Relaxed structures from a DFT study of these cases:
- an O vacancy with added 2 H near the interface of amorphous HfO2 on amorphous SiO2
- an O vacancy near the interface of amorphous HfO2 on amorphous SiO2

They can include metastable forms and reference structures, such as a clean host or a free molecule. Learned potentials proposed many of the starting structures, and made any amorphous part.

A periodic cell (H2Hf40O149Si35, charge +2), relaxed in r2SCAN:
226
Lattice="11 0 0 0 11 0 0 0 24.3671" pbc="T T T"
O 7.037 3.689 0.105
Hf 8.034 7.371 0.118
Si 8.01 2.381 0.195
Hf 3.283 10.746 0.249
O 0.8 8.67 0.515
O 1.197 3.293 0.574
O 7.049 1.251 0.944
Hf 4.34 7.591 0.905
O 9.318 2.818 1.101
Hf 10.614 4.642 1.144
O 6.249 8.033 1.242
O 1.579 0.257 1.318
Hf 10.795 10.294 1.274
O 9.048 8.717 1.397
O 8.719 5.833 1.462
Hf 7.274 10.085 1.478
O 3.974 0.868 1.884
O 3.389 9.252 1.913
O 9.072 0.145 1.999
Hf 2.235 2.121 2.058
O 0.637 5.914 2.312
O 4.204 3.356 2.482
O 3.447 6.69 2.487
Hf 5.677 1.938 2.659
O 5.841 10.777 2.923
O 0.222 1.611 2.997
O 7.392 3.002 2.987
O 0.211 9.109 2.979
Hf 9.257 1.897 3.101
Hf 7.895 4.972 3.14
O 9.82 4.154 3.25
Hf 1.663 7.648 3.221
O 7.569 9.145 3.309
O 1.675 3.588 3.411
Hf 9.352 8.274 3.413
Hf 3.721 10.465 3.508
Hf 3.96 5.032 3.637
O 5.958 5.463 3.616
O 2.575 1.042 3.947
Hf 0.381 5.024 4.338
O 8.332 6.64 4.298
O 8.185 0.602 4.385
O 10.921 7.115 4.456
O 2.728 8.782 4.527
O 5.382 1.668 4.61
O 2.193 6.007 4.63
Hf 6.691 10.106 4.838
Hf 1.114 2.031 4.946
O 9.953 2.346 5.224
O 4.697 10.172 5.224
O 3.893 3.874 5.336
O 9.28 9.082 5.333
O 7.603 4.398 5.47
O 6.165 8.181 5.453
O 0.258 0.201 5.57
Hf 6.538 6.21 5.621
O 4.478 6.295 5.569
O 1.262 3.886 5.836
Hf 9.199 0.384 6.098
O 10.159 5.288 6.072
Hf 4.155 8.357 6.128
Hf 9.839 7.312 6.237
Hf 4.441 2.153 6.276
O 2.419 1.596 6.601
Hf 9.035 3.626 6.57
Hf 2.771 5.157 6.566
O 7.314 10.657 6.72
O 8.037 6.789 7.034
Hf 0.919 10.121 7.046
O 0.48 8.095 7.144
O 8.414 1.821 7.294
O 2.82 9.641 7.325
O 4.877 0.532 7.533
O 3.243 6.967 7.548
O 5.911 2.851 7.55
O 9.923 10.348 7.756
O 3.41 3.672 7.941
O 5.098 8.737 7.932
O 1.257 5.531 8.016
O 0.037 2.999 8.066
O 5.833 5.718 8.051
Hf 6.735 0.945 8.219
Hf 1.863 2.212 8.485
O 8.782 4.222 8.548
O 1.081 0.332 8.641
Hf 1.655 7.428 8.758
Hf 7.805 6.069 8.904
Hf 4.017 10.297 8.937
Hf 5.132 3.992 9.134
Hf 10.855 4.617 9.212
O 9.815 6.501 9.225
Hf 4.864 7.299 9.312
O 3.405 1.322 9.507
O 6.085 10.464 9.63
O 3.171 8.434 9.685
O 0.46 8.911 9.712
Hf 10.322 10.624 9.707
O 8.373 1.067 9.806
O 6.924 7.614 9.759
O 3.879 5.611 10.008
O 5.958 2.296 10.075
O 6.837 4.721 10.214
O 1.457 3.561 10.288
O 1.095 6.269 10.505
Hf 7.987 3.111 10.561
O 9.06 9.226 10.638
H 8.028 0.655 10.665
O 9.881 3.758 10.906
Hf 10.389 7.611 10.942
O 10.908 0.967 10.979
H 3.975 3.577 11.004
Hf 7.036 9.276 11.008
O 3.865 10.561 11.243
O 5.11 8.28 11.253
Hf 4.212 1.608 11.374
Hf 2.513 5.094 11.465
Hf 0.299 2.625 11.881
O 8.961 6.592 11.935
O 7.459 10.983 11.996
Si 4.182 9.266 12.174
O 2.442 1.971 12.323
O 7.869 2.499 12.39
O 0.376 7.876 12.587
O 5.479 1.544 12.848
Si 7.058 1.212 12.987
O 1.019 4.376 12.965
O 3.488 5.863 12.982
O 7.294 8.217 12.975
O 2.97 8.651 13.03
O 5.295 9.749 13.294
Si 8.41 7.05 13.366
O 0.36 1.857 13.715
Si 1.907 1.444 13.821
O 2.108 10.872 13.905
Si 6.169 8.67 14.135
O 9.653 4.198 14.238
O 7.702 5.886 14.217
Si 0.087 7.643 14.153
O 5.34 7.321 14.347
O 9.478 7.817 14.317
Si 0.244 4.607 14.435
Si 4.325 6.032 14.359
Si 2.361 9.368 14.375
O 7.488 0.867 14.494
O 5.085 4.613 14.585
O 0.467 6.181 14.682
O 2.811 2.203 14.889
O 0.994 8.723 14.927
Si 8.411 4.755 15.159
O 7.036 9.379 15.289
O 3.452 9.326 15.56
O 7.229 3.786 15.729
O 3.473 6.3 15.723
Si 7.659 10.854 15.73
O 0.709 3.876 15.787
Si 5.613 3.917 15.965
O 4.944 2.469 16.279
O 9.193 10.918 16.256
Si 3.393 2.022 16.392
O 9.159 5.413 16.421
O 0.288 1.454 16.842
O 3.078 0.526 16.877
O 6.78 0.31 16.994
Si 0.881 2.964 17.113
Si 3.366 9.96 17.056
O 5.09 4.856 17.195
Si 4.209 6.232 17.182
O 2.485 2.943 17.368
O 5.309 7.401 17.402
Si 9.997 0.672 17.46
O 4.746 9.881 17.81
Si 8.921 5.725 17.984
O 2.352 9.083 17.952
O 7.601 6.574 18.15
Si 6.179 10.42 18.188
O 9.138 1.821 18.251
O 3.104 6.499 18.331
O 0.136 3.505 18.449
O 10.18 6.567 18.512
Si 6.445 7.571 18.55
O 7.042 9.081 18.499
O 10.37 10.58 18.598
O 8.687 4.356 18.801
Si 2.591 7.888 19.037
Si 9.677 3.123 19.072
O 6.033 0.325 19.491
O 1.208 7.596 19.747
Si 10.666 7.234 19.889
O 5.907 7.174 20.03
Si 9.905 10.207 20.109
O 3.626 8.384 20.198
O 9.868 8.601 20.248
O 8.446 10.791 20.474
Si 7.043 0.544 20.708
O 9.695 2.886 20.69
O 7.221 2.13 20.844
O 10.461 6.159 21.096
Si 4.727 7.57 21.069
O 10.959 10.892 21.142
Si 8.389 2.881 21.655
O 3.97 6.278 21.692
O 6.329 10.99 22.041
O 7.846 4.349 22.053
O 5.406 8.504 22.238
Si 0.444 0.331 22.604
O 0.999 1.871 22.606
Si 10.672 6.581 22.644
O 1.051 7.498 22.578
O 5.214 4.215 22.68
O 2.607 4.114 22.783
Si 3.893 5.145 22.863
Si 6.115 9.743 23.007
O 1.747 10.284 22.963
O 8.579 2.065 23.068
Si 6.694 4.628 23.168
O 9.438 7.459 23.151
Si 1.967 2.817 23.518
Si 1.613 8.659 23.508
O 6.757 6.163 23.59
O 10.795 5.348 23.703
O 10.435 0.003 23.798
O 7.489 9.353 23.794
O 3.198 8.61 23.86
O 3.065 1.803 24.168
O 3.936 5.924 24.278
O 5.24 10.267 24.295

A periodic cell (H2Hf40O149Si35, charge +2), relaxed in r2SCAN:
226
Lattice="11 0 0 0 11 0 0 0 24.3671" pbc="T T T"
O 7.027 3.692 0.106
Hf 8.024 7.37 0.125
Si 7.997 2.384 0.201
Hf 3.279 10.746 0.255
O 0.792 8.671 0.519
O 1.189 3.293 0.58
Hf 4.329 7.586 0.913
O 7.037 1.255 0.953
O 9.307 2.82 1.104
Hf 10.605 4.642 1.149
O 6.237 8.03 1.242
O 1.573 0.257 1.313
Hf 10.788 10.299 1.278
O 9.039 8.724 1.392
O 8.71 5.847 1.485
Hf 7.261 10.086 1.48
O 3.967 0.867 1.891
O 3.381 9.251 1.915
O 9.061 0.146 1.995
Hf 2.227 2.115 2.063
O 0.643 5.901 2.31
O 4.198 3.354 2.497
O 3.44 6.684 2.495
Hf 5.668 1.937 2.68
O 5.824 10.772 2.935
O 0.213 1.595 2.995
O 7.382 3.008 2.994
O 0.202 9.11 2.979
Hf 9.249 1.897 3.097
Hf 7.888 4.975 3.167
Hf 1.649 7.644 3.222
O 9.815 4.153 3.25
O 7.55 9.136 3.304
O 1.667 3.573 3.423
Hf 9.338 8.272 3.401
Hf 3.712 10.458 3.515
O 5.95 5.465 3.639
Hf 3.953 5.028 3.652
O 2.561 1.028 3.946
Hf 0.382 5.013 4.341
O 8.326 6.648 4.323
O 8.161 0.6 4.37
O 10.908 7.109 4.435
O 2.729 8.768 4.525
O 5.372 1.667 4.63
O 2.183 6 4.64
Hf 6.675 10.095 4.841
Hf 1.11 2.013 4.955
O 9.957 2.335 5.209
O 4.68 10.174 5.244
O 9.259 9.09 5.313
O 3.9 3.871 5.356
O 7.607 4.402 5.474
O 6.141 8.172 5.461
O 0.257 0.188 5.608
Hf 6.518 6.202 5.646
O 4.456 6.298 5.584
O 1.263 3.874 5.845
Hf 9.186 0.37 6.073
O 10.162 5.29 6.064
Hf 4.131 8.357 6.133
Hf 9.81 7.307 6.211
Hf 4.448 2.147 6.309
O 2.423 1.592 6.61
Hf 9.049 3.617 6.566
Hf 2.763 5.15 6.578
O 7.292 10.65 6.718
O 8.026 6.782 7.047
O 0.447 8.077 7.125
Hf 0.85 10.117 7.122
O 8.397 1.818 7.244
O 2.765 9.636 7.376
O 4.877 0.53 7.58
O 5.925 2.835 7.586
O 3.233 6.964 7.567
O 9.842 10.325 7.747
O 3.411 3.663 7.948
O 5.077 8.738 7.939
O 1.246 5.537 8.033
O 5.818 5.712 8.045
O 0.017 3.028 8.054
Hf 6.772 0.924 8.244
Hf 1.836 2.225 8.472
O 8.788 4.22 8.533
O 0.948 0.406 8.655
Hf 1.623 7.449 8.751
Hf 7.795 6.032 8.906
Hf 4.006 10.287 8.946
Hf 5.129 3.967 9.159
Hf 10.838 4.628 9.226
O 9.788 6.497 9.265
Hf 4.823 7.273 9.293
O 3.332 1.286 9.521
O 3.147 8.416 9.704
O 0.393 8.949 9.654
O 6.093 10.422 9.672
Hf 10.174 10.712 9.709
O 8.367 1.095 9.78
O 6.899 7.583 9.772
O 3.875 5.587 10.017
O 5.892 2.253 10.113
O 6.844 4.656 10.179
O 1.438 3.564 10.291
Hf 8.007 3.018 10.534
O 1.087 6.298 10.516
O 9.007 9.247 10.665
O 9.867 3.728 10.908
Hf 10.387 7.66 10.938
H 3.941 3.56 11.01
Hf 6.986 9.19 10.992
O 10.851 0.932 11.061
H 7.912 0.482 11.207
O 3.862 10.539 11.238
O 5.076 8.222 11.261
Hf 4.186 1.596 11.362
Hf 2.491 5.102 11.463
Hf 0.295 2.613 11.888
O 7.49 0.043 12.015
O 8.983 6.614 11.952
Si 4.175 9.245 12.166
O 2.42 1.959 12.327
O 7.825 2.532 12.416
O 0.366 7.94 12.59
O 5.428 1.53 12.881
Si 7.005 1.289 13.046
O 1.01 4.376 12.962
O 3.472 5.87 12.98
O 7.31 8.226 12.987
O 2.984 8.657 13.061
O 5.343 9.748 13.232
Si 8.431 7.061 13.382
O 0.352 1.875 13.739
Si 1.896 1.45 13.834
O 2.096 10.877 13.924
Si 6.173 8.671 14.132
O 9.645 4.205 14.241
O 7.707 5.907 14.233
Si 0.093 7.665 14.153
O 5.328 7.334 14.335
O 9.486 7.838 14.34
Si 0.237 4.614 14.429
Si 4.311 6.042 14.353
Si 2.367 9.379 14.397
O 7.457 0.87 14.516
O 5.077 4.628 14.584
O 0.464 6.191 14.655
O 2.808 2.209 14.894
O 1.011 8.717 14.953
Si 8.408 4.764 15.165
O 7.019 9.389 15.296
O 3.471 9.352 15.572
O 7.22 3.796 15.725
O 3.465 6.317 15.718
O 0.704 3.896 15.789
Si 7.642 10.857 15.754
Si 5.604 3.933 15.966
O 4.937 2.486 16.283
O 9.178 10.932 16.264
Si 3.386 2.037 16.399
O 9.159 5.407 16.432
O 0.278 1.47 16.845
O 3.075 0.542 16.893
O 6.762 0.313 17.012
Si 0.871 2.982 17.113
Si 3.362 9.976 17.073
O 5.081 4.873 17.194
Si 4.198 6.248 17.179
O 2.475 2.958 17.371
O 5.296 7.418 17.4
Si 9.989 0.687 17.468
O 4.731 9.892 17.845
Si 8.91 5.732 17.991
O 2.34 9.093 17.953
O 7.585 6.579 18.137
Si 6.168 10.425 18.213
O 9.129 1.835 18.257
O 3.092 6.51 18.327
O 0.125 3.521 18.451
O 10.164 6.581 18.517
O 7.033 9.085 18.51
Si 6.433 7.575 18.551
O 10.361 10.593 18.601
O 8.676 4.369 18.816
Si 2.579 7.897 19.038
Si 9.67 3.135 19.081
O 6.027 0.334 19.511
O 1.197 7.604 19.748
Si 10.654 7.243 19.895
O 5.894 7.173 20.028
Si 9.9 10.218 20.115
O 3.615 8.388 20.199
O 9.86 8.612 20.253
O 8.443 10.802 20.483
Si 7.041 0.555 20.725
O 9.694 2.893 20.698
O 7.218 2.141 20.85
O 10.451 6.166 21.099
Si 4.717 7.574 21.071
O 10.959 10.899 21.143
Si 8.387 2.889 21.664
O 3.961 6.283 21.696
O 6.328 0.001 22.056
O 7.845 4.357 22.059
O 5.399 8.514 22.231
Si 0.443 0.333 22.609
O 0.996 1.873 22.611
Si 10.662 6.584 22.65
O 1.042 7.499 22.582
O 5.208 4.219 22.675
O 2.6 4.115 22.787
Si 3.886 5.146 22.864
Si 6.109 9.746 23.012
O 1.743 10.284 22.966
O 8.571 2.068 23.074
Si 6.687 4.632 23.17
O 9.427 7.46 23.156
Si 1.962 2.818 23.525
Si 1.608 8.66 23.513
O 6.747 6.167 23.591
O 10.782 5.349 23.706
O 10.429 0.003 23.798
O 7.482 9.351 23.797
O 3.192 8.608 23.864
O 3.062 1.806 24.174
O 3.929 5.922 24.281
O 5.236 10.268 24.302

A periodic cell (H2Hf40O149Si35, charge +4), relaxed in r2SCAN:
226
Lattice="11 0 0 0 11 0 0 0 24.3671" pbc="T T T"
Hf 7.98 7.372 0.026
Si 7.94 2.382 0.123
O 6.953 3.681 0.07
Hf 3.21 10.753 0.188
O 0.697 8.654 0.431
O 1.123 3.281 0.541
O 7.004 1.252 0.92
Hf 4.294 7.597 0.858
O 9.264 2.825 1.008
Hf 10.58 4.668 1.07
O 6.206 8.041 1.207
Hf 10.742 10.283 1.183
O 1.526 0.253 1.274
O 8.998 8.716 1.338
O 8.685 5.846 1.373
Hf 7.236 10.073 1.434
O 3.936 0.861 1.82
O 3.275 9.211 1.914
O 9.053 0.158 1.956
Hf 2.211 2.125 1.984
O 0.639 5.916 2.262
O 4.212 3.353 2.43
O 3.446 6.685 2.48
Hf 5.669 1.935 2.559
O 0.223 1.701 2.94
O 7.366 3.026 2.93
O 0.198 9.122 2.909
O 5.782 10.762 2.878
Hf 9.242 1.932 3.006
Hf 7.861 5 3.031
O 9.791 4.188 3.169
Hf 1.667 7.685 3.163
Hf 9.34 8.294 3.34
O 7.557 9.18 3.283
O 1.751 3.622 3.394
Hf 3.686 10.462 3.454
Hf 3.928 5.012 3.588
O 5.929 5.476 3.584
O 2.568 1.05 3.873
O 8.299 6.657 4.213
O 8.164 0.648 4.323
Hf 0.384 5.035 4.261
O 10.924 7.131 4.374
O 2.701 8.787 4.543
O 5.461 1.645 4.554
O 2.186 6.001 4.632
Hf 6.657 10.169 4.768
Hf 1.127 2.066 4.862
O 9.968 2.395 5.155
O 4.648 10.225 5.22
O 9.311 9.109 5.269
O 3.956 3.885 5.364
O 6.142 8.244 5.417
O 0.275 0.247 5.499
O 7.525 4.42 5.465
Hf 6.529 6.259 5.534
O 4.454 6.356 5.555
O 1.271 3.861 5.852
O 10.157 5.301 5.93
Hf 9.228 0.428 5.991
Hf 9.857 7.336 6.144
Hf 4.156 8.395 6.097
Hf 4.548 2.128 6.188
O 2.526 1.56 6.489
Hf 9.009 3.692 6.473
Hf 2.775 5.182 6.529
O 7.332 10.682 6.66
O 8.069 6.807 6.955
Hf 0.881 10.161 6.989
O 0.446 8.159 7.089
O 8.5 1.851 7.226
O 2.745 9.527 7.434
O 4.891 0.587 7.601
O 6.04 2.791 7.56
O 3.378 6.892 7.681
O 9.908 10.413 7.707
O 1.237 5.677 7.933
O 5.124 8.809 7.911
O 3.465 3.731 7.99
O 5.888 5.776 8.004
Hf 6.868 0.886 8.169
Hf 2.03 2.162 8.335
O 0.314 3.058 8.426
O 9.048 4.376 8.415
O 1.053 0.388 8.548
Hf 1.706 7.611 8.656
Hf 7.908 6.09 8.825
Hf 5.27 4.003 8.997
Hf 4.058 10.321 8.961
O 9.848 6.691 9.233
Hf 4.91 7.325 9.218
Hf 0.012 4.776 9.289
O 3.307 1.286 9.61
O 6.154 10.472 9.646
O 6.971 7.662 9.659
O 3.243 8.447 9.732
O 0.467 9.081 9.732
Hf 10.307 10.817 9.657
O 8.298 1.226 9.787
O 7.016 4.654 10.028
O 4.224 5.495 10.311
O 5.595 2.551 10.367
O 1.11 6.55 10.352
Hf 8.102 3.076 10.635
O 9.094 9.368 10.659
O 1.481 4.069 10.785
O 10.937 1.143 10.947
Hf 10.408 7.728 10.868
Hf 7.073 9.208 10.938
O 9.889 3.854 10.986
H 7.858 0.523 11.237
H 4.66 5.544 11.178
O 5.172 8.219 11.239
O 3.991 10.543 11.237
Hf 4.178 1.554 11.469
O 8.878 6.679 11.711
O 7.458 0.057 12.034
Hf 0.358 2.742 11.957
Hf 1.889 5.644 12.069
Si 4.23 9.208 12.137
O 2.473 2.113 12.401
O 7.801 2.547 12.48
O 0.509 7.106 12.649
O 7.264 8.199 12.922
O 2.898 8.649 12.855
O 5.419 1.481 12.985
Si 7.005 1.287 13.116
O 3.479 5.943 13.178
Si 8.36 6.982 13.19
O 5.268 9.676 13.327
O 0.884 4.447 13.372
O 0.374 1.866 13.752
O 2.19 10.91 13.795
Si 1.923 1.482 13.871
O 7.711 5.753 13.983
O 9.483 7.744 14.079
Si 0.059 7.46 14.212
Si 6.21 8.642 14.154
Si 2.303 9.376 14.214
Si 4.367 6.039 14.542
O 5.428 7.286 14.46
O 7.504 0.865 14.562
O 0.857 8.786 14.598
O 9.627 4.192 14.698
O 5.059 4.584 14.698
Si 0.184 4.603 14.887
O 2.794 2.179 14.995
O 0.381 6.204 15.145
O 7.153 9.355 15.232
Si 8.27 4.886 15.264
O 3.313 9.167 15.429
Si 7.784 10.8 15.742
O 7.193 3.825 15.828
O 3.572 6.315 15.927
O 0.773 3.839 16.143
Si 5.583 3.825 16.056
O 9.35 10.87 16.142
O 5.035 2.313 16.237
Si 3.49 1.882 16.434
O 8.663 5.936 16.422
O 3.24 0.357 16.82
O 0.45 1.3 16.913
Si 3.47 9.784 16.925
O 7.001 0.156 17.09
Si 1.044 2.771 17.345
O 4.969 4.613 17.336
Si 10.094 0.551 17.434
Si 4.298 6.096 17.384
O 4.972 9.574 17.381
O 2.65 2.736 17.517
O 5.587 7.046 17.588
O 2.498 9.011 17.934
Si 8.956 5.776 18.012
Si 6.243 10.184 18.124
O 9.233 1.694 18.214
O 8.978 4.219 18.364
O 10.304 6.563 18.396
O 3.219 6.476 18.517
O 10.338 10.408 18.549
O 7.111 8.896 18.581
O 0.343 3.193 18.733
Si 6.564 7.39 18.832
O 7.789 6.389 18.894
Si 9.756 2.996 19.037
Si 2.638 7.892 19.104
O 5.879 0.069 19.41
O 1.208 7.665 19.73
Si 10.683 7.22 19.825
Si 9.818 10.131 20.064
O 9.816 8.528 20.24
O 5.85 7.162 20.254
O 3.61 8.459 20.286
O 8.345 10.718 20.383
Si 6.906 0.42 20.602
O 9.506 2.892 20.634
O 7.059 2.016 20.713
O 10.475 6.112 21.005
O 10.845 10.882 21.083
Si 4.624 7.579 21.197
Si 8.179 2.816 21.553
O 3.797 6.3 21.736
O 7.631 4.28 21.95
O 6.208 10.906 21.962
O 5.293 8.442 22.419
Si 0.355 0.33 22.531
O 0.909 1.869 22.544
O 0.997 7.501 22.505
Si 10.633 6.562 22.553
O 5.07 4.214 22.696
O 2.476 4.125 22.76
Si 3.756 5.145 22.878
O 1.663 10.29 22.902
O 8.409 2.024 22.979
Si 6.041 9.741 23.024
Si 6.568 4.61 23.13
O 9.37 7.413 23.051
Si 1.536 8.665 23.441
Si 1.864 2.808 23.465
O 10.767 5.349 23.634
O 6.685 6.141 23.563
O 10.352 0.02 23.737
O 3.111 8.639 23.848
O 7.449 9.378 23.763
O 2.98 1.806 24.119
O 3.823 5.918 24.299
O 5.193 10.293 24.318

A periodic cell (H2Hf40O149Si35), relaxed in r2SCAN:
226
Lattice="11 0 0 0 11 0 0 0 24.3671" pbc="T T T"
O 7.043 3.713 0.075
Hf 8.069 7.36 0.147
Si 7.994 2.393 0.19
Hf 3.336 10.772 0.216
O 0.803 8.746 0.515
O 1.226 3.273 0.552
O 7.024 1.28 0.934
Hf 4.357 7.614 0.89
O 9.316 2.824 1.072
O 1.66 0.27 1.249
Hf 10.629 4.631 1.153
O 6.272 8.012 1.204
Hf 10.834 10.396 1.337
O 9.084 8.741 1.367
O 8.747 5.873 1.529
Hf 7.288 10.094 1.454
O 9.033 0.162 1.941
O 4.016 0.892 1.863
O 3.438 9.274 1.889
Hf 2.254 2.102 2.053
O 0.695 5.879 2.274
O 4.212 3.389 2.514
O 3.495 6.71 2.471
Hf 5.686 1.962 2.701
O 0.199 1.424 2.882
O 5.868 10.778 2.918
O 7.403 3.03 2.993
O 0.244 9.135 2.966
Hf 9.271 1.897 3.076
O 9.857 4.13 3.224
Hf 1.696 7.657 3.225
Hf 7.939 4.991 3.264
O 7.572 9.085 3.251
O 1.573 3.473 3.396
Hf 9.389 8.256 3.366
Hf 3.764 10.458 3.504
Hf 4.053 5.09 3.673
O 6.018 5.507 3.688
O 2.578 1.008 3.909
O 8.202 0.579 4.313
Hf 0.435 5 4.317
O 8.424 6.671 4.363
O 10.98 7.119 4.392
O 2.782 8.772 4.5
O 5.36 1.681 4.628
O 2.237 5.986 4.583
Hf 6.729 10.037 4.797
Hf 1.163 1.987 4.974
O 10.054 2.304 5.137
O 4.747 10.149 5.209
O 3.934 3.895 5.324
O 9.307 9.108 5.254
O 7.708 4.431 5.478
O 6.2 8.145 5.491
O 4.479 6.32 5.591
O 0.353 0.145 5.651
O 1.316 3.875 5.81
Hf 6.554 6.191 5.796
Hf 9.28 0.31 5.987
O 10.234 5.312 6.015
Hf 9.862 7.313 6.19
Hf 4.176 8.383 6.183
Hf 4.462 2.186 6.34
O 2.443 1.618 6.619
Hf 9.179 3.608 6.58
Hf 2.801 5.179 6.577
O 7.367 10.583 6.639
O 8.421 1.81 7.042
O 8.117 6.809 7.087
O 0.492 8.078 7.119
Hf 0.888 10.118 7.238
O 2.814 9.688 7.396
O 4.895 0.519 7.519
O 5.954 2.798 7.603
O 3.257 6.993 7.564
O 9.852 10.339 7.723
O 3.451 3.696 7.896
O 0.044 3.071 8.009
O 1.281 5.539 7.994
O 5.889 5.802 7.973
O 5.125 8.766 7.953
Hf 6.848 0.899 8.06
Hf 1.865 2.264 8.511
O 8.844 4.229 8.48
O 0.939 0.465 8.748
Hf 1.668 7.443 8.796
Hf 7.787 6.002 8.944
Hf 4.065 10.367 9.01
Hf 10.883 4.672 9.247
Hf 5.078 3.902 9.252
O 9.782 6.483 9.286
Hf 4.886 7.33 9.338
O 8.411 1.099 9.522
O 3.397 1.374 9.513
O 0.418 8.953 9.613
O 6.148 10.508 9.583
O 3.187 8.459 9.708
Hf 10.101 10.763 9.714
O 6.913 7.536 9.854
O 3.973 5.615 9.994
O 6.871 4.492 10.112
O 6.011 2.069 10.155
H 6.032 1.085 10.285
O 1.44 3.494 10.307
Hf 8.114 2.884 10.497
O 1.081 6.262 10.458
O 9.058 9.248 10.652
O 9.876 3.786 10.887
Hf 10.429 7.643 10.926
Hf 7.062 9.336 11.002
O 10.543 0.988 11.134
O 3.937 10.69 11.222
O 5.114 8.404 11.283
Hf 3.944 1.917 11.516
Hf 2.705 4.965 11.481
Hf 0.225 2.616 11.93
O 8.97 6.666 11.949
O 7.248 10.94 12.098
Si 4.178 9.417 12.185
O 2.087 1.56 12.334
O 7.867 2.442 12.362
H 3.39 3.503 12.464
O 0.375 7.885 12.61
O 5.383 1.699 12.834
Si 6.936 1.255 12.984
O 0.967 4.309 12.986
O 3.488 6.012 12.969
O 7.264 8.268 12.997
O 2.894 8.867 12.995
Si 8.394 7.11 13.369
O 5.208 9.821 13.407
O 0.142 1.938 13.825
Si 1.617 1.315 13.902
Si 6.142 8.739 14.146
O 7.692 5.932 14.216
Si 0.06 7.566 14.154
O 1.589 10.77 14.231
O 9.555 4.132 14.254
Si 4.304 6.116 14.349
O 9.466 7.864 14.331
Si 0.159 4.508 14.412
O 5.338 7.383 14.402
Si 2.259 9.338 14.421
O 7.357 0.96 14.523
O 5.05 4.688 14.567
O 0.315 6.081 14.661
O 2.692 2.056 14.843
O 1.07 8.451 15.029
Si 8.357 4.775 15.15
O 7.02 9.439 15.308
O 3.416 9.394 15.549
O 7.167 3.824 15.73
O 3.455 6.352 15.731
Si 7.606 10.929 15.721
O 0.619 3.853 15.813
Si 5.551 3.943 15.919
O 4.879 2.486 16.158
O 9.152 10.982 16.23
Si 3.344 2.011 16.324
O 9.105 5.423 16.426
O 0.294 1.428 16.877
O 6.767 0.35 17.034
O 3.111 0.559 16.963
Si 0.864 2.953 17.116
Si 3.36 9.983 17.052
O 5.021 4.831 17.19
Si 4.2 6.242 17.177
O 2.474 2.966 17.305
O 5.351 7.361 17.4
Si 9.97 0.674 17.454
O 4.76 9.83 17.768
Si 8.938 5.724 17.991
O 2.346 9.122 17.967
O 7.642 6.587 18.241
Si 6.165 10.412 18.185
O 9.13 1.829 18.256
O 3.115 6.54 18.342
O 0.158 3.476 18.485
O 10.218 6.548 18.51
O 7.045 9.085 18.499
Si 6.457 7.572 18.562
O 10.318 10.568 18.589
O 8.714 4.358 18.817
Si 2.593 7.925 19.042
Si 9.688 3.114 19.086
O 5.983 0.286 19.509
O 1.213 7.627 19.758
Si 10.677 7.232 19.889
O 5.895 7.192 20.037
Si 9.879 10.2 20.109
O 3.625 8.424 20.207
O 9.859 8.592 20.241
O 8.412 10.767 20.473
Si 7.013 0.528 20.706
O 9.69 2.858 20.699
O 7.207 2.115 20.818
O 10.491 6.163 21.101
Si 4.718 7.591 21.072
O 10.92 10.897 21.147
Si 8.37 2.863 21.646
O 3.951 6.296 21.672
O 7.839 4.341 22.014
O 6.312 10.993 22.051
O 5.409 8.507 22.242
Si 0.451 0.345 22.601
O 1.022 1.882 22.568
O 5.221 4.247 22.648
O 1.062 7.505 22.606
Si 10.686 6.585 22.656
O 2.614 4.128 22.763
Si 3.894 5.164 22.848
O 1.756 10.298 22.918
Si 6.146 9.73 23.012
O 8.545 2.052 23.056
Si 6.705 4.649 23.142
O 9.446 7.459 23.143
Si 1.994 2.814 23.494
Si 1.612 8.696 23.515
O 6.796 6.181 23.553
O 10.793 5.344 23.703
O 10.471 0.057 23.824
O 3.205 8.64 23.844
O 7.528 9.346 23.768
O 3.124 1.807 24.088
O 3.945 5.946 24.255
O 5.295 10.245 24.317
